Simulation summary

crystal	space group	theory	remark	direction-averaged hole mass m$_h$ (harmonic mean) [m0]
SrAg$_2$Se$_2$	I4/mmm, #139	BLYP	doubtful	0.832